Simulation summary

## trigonal cesium calcium copper fluoride (Cs3CaCu2F9) (No. 164)
r2SCAN results
J_s: 0.098 T
spin polarization at the Fermi level: -100 %

## monoclinic La6Sb5Te (No. 12)
r2SCAN+rVV10 results
La 5d PDOS per atom integrated over occupied states: 2.0
La 4f PDOS per atom integrated over occupied states: 0.2
occupied La 4f band centre relative to E_F: -1.80 eV
Sb 5s PDOS per atom integrated over occupied states: 1.5
occupied Sb 5s band centre relative to E_F: -8.99 eV
Sb 5p PDOS per atom integrated over occupied states: 3.8

## orthorhombic CaCuZn intermetallic (No. 44)
r2SCAN results
Ca 3d projected DOS at the Fermi level (states/eV per Ca atom): 0.53
Cu 3d projected DOS at the Fermi level (states/eV per Cu atom): 0.066
Zn 3d projected DOS at the Fermi level (states/eV per Zn atom): 0.006

## Hf4CoCuAs2 (Pm)
r2SCAN results
mean Bader charge on hafnium atoms: 1.49 e
mean Bader charge on cobalt atoms: -1.50 e
mean Bader charge on copper atoms: -1.29 e
mean Bader charge on arsenic atoms: -1.58 e

## La2Ni3AuSb4 (P-4m2)
r2SCAN results
product of resistivity and electron mean free path along the least favourable axis: 33.4 ×10⁻¹⁶ Ω m²

## tetragonal Ba2CuTeO6 (No. 139)
r2SCAN+U results
Cu quadrupolar coupling magnitude: 105 MHz
maximum copper nuclear quadrupole resonance (NQR) frequency: 52.5 MHz
EFG V_zz (Te): -12.0 ×10²¹ V/m²
(V_xx − V_yy)/V_zz at the Te site: 0.00

## monoclinic C5H4Br2S4 (No. 14)
HSE06 results
computed minimum direct energy gap: 3.09 eV
computed electronic band gap E_g with SOC included: 3.06 eV

## K4Na2Pd(HIO6)2·8H2O (P-1)
r2SCAN results
energy above the convex hull: 0.0 meV/atom
cohesive energy: 3.50 eV per atom
mass density: 2.96 g/cm³
E_form (SOC): -1.132 eV per atom